According to r2SCAN+rVV10, Cd2I6Sr (space group P-31m) has a net magnetization of 0.00 μ_B/atom. According to r2SCAN+U+rVV10, FeGaO4Sr (space group P2/m) (remark: the magnetic order is undecided) has a net magnetization of 0.71 μ_B/atom. According to r²SCAN, CuMn3Si4 (space group R3) has a net magnetization of 0.52 μ_B/atom. According to r²SCAN, Li3MnSb2 (space group I-42d) has a net magnetization of 0.67 μ_B/atom. At the r²SCAN level, ordered Ba0.5Sr0.5S2 (space group C2) shows a net magnetization of 0.00 μ_B/atom. At the PBE level, GeO2 (space group I4132) shows a net magnetization of 0.00 μ_B/atom. According to r2SCAN+rVV10, Br2Ra2RbSb (space group P63/mmc) has a net magnetization of 0.00 μ_B/atom. At the r2SCAN+rVV10 level, Sr2N (space group R-3m) shows a net magnetization of 0.00 μ_B/atom.